First-principles data

According to PET-OMAD-S (machine-learned potential), LiH [Fm-3m] (+2% biaxial strain in the (001) plane) has an E_strained − E_unstrained of 1.976 meV atom⁻¹ and an average in-plane normal stress (+ tensile, − compressive) of 2.001 GPa.
According to LDA, a 2D slab of CuO (cupric oxide) (uniaxially strained in-plane by +2.4%, normal to a shortest lattice vector, remaining dimensions unchanged) has a work function φ of 5.5 eV.
According to GGA-PBE, CuZr [Cm] (under biaxial strain of -3% in the (010) plane) has a longest Cu bond length in the first coordination shell of 3.172 Å and an out-of-plane strain ε_⊥ for the (010) orientation of 3.070 %.
At the HSE06 level, a 2D slab of AsMn2PS6 (isotropic in-plane strain of +3%) shows a magnetization M of 0.8 μB/atom.
According to revPBE, WMoGeSi3 [Cm] (+2% biaxial strain in the (001) plane) has an electronic density of states near the Fermi level (within about 0.2 eV) of 0.134 states/eV per atom.
According to PET-MAD-S 1.6 (machine-learned potential), 4H-zinc sulfide (under biaxial strain of -0.75% in the (0001) plane) has an E_strained − E_unstrained of 1.060 meV atom⁻¹ and an average in-plane normal stress (+ tensile, − compressive) of -1.167 GPa.
According to GGA-PBEsol, Cs2HfI6 (cesium hafnium iodide) [Fm-3m] has a frequency of the lowest Γ-point optical mode (negative values denote imaginary frequencies) of 14.46 1/cm, a relative permittivity ε_r (electronic contribution, averaged over directions) of 4.498, an orientationally averaged refractive index in the long-wavelength limit of 2.121 and a refractive index difference n_e − n_o of 0.000.
At the GFN1-xTB (tight binding) level, N11Si6Y3 [P4bm] (external pressure of 9 GPa) shows a mean atomic volume of 11 Å3/atom.
According to PET-OMAD-S (machine-learned potential), BiCl6Li2Tl [Fm-3m] (remark: without LO-TO splitting) has a maximum zone-center phonon frequency (no LO-TO splitting) of 273 1/cm.
According to optB88-vdW, SSeW [P-3m1] (under uniaxial strain of +0.75% in the [11-20] direction) has a frequency of the lowest Γ-point optical mode (negative values denote imaginary frequencies) of 23.20 1/cm.
At the SevenNet-l3i5 (machine-learned potential) level, KLaTi2O6 [Amm2] shows a frequency of the lowest Γ-point optical mode (negative values denote imaginary frequencies) of 59.98 1/cm.
According to HSE06@PBE, I3InTl2 [Cmmm] has a computed electronic band gap of 1.4 eV.